Calculated properties

Na<sub>2</sub>InSnCl<sub>5</sub> (Cmc2<sub>1</sub>, orthorhombic) was studied in r²SCAN+rVV10, where its Sn–Cl nearest-neighbor distance equals 2.60 Å, its Na–Cl nearest-neighbor distance equals 2.71 Å and its In–Cl nearest-neighbor distance equals 2.97 Å. Cs<sub>2</sub>UAsSe<sub>6</sub> (P-3m1, trigonal) was studied in r²SCAN+rVV10, where its As–Se nearest-neighbor distance equals 2.65 Å, its U–Se nearest-neighbor distance equals 2.69 Å and its Cs–Se nearest-neighbor distance equals 3.75 Å.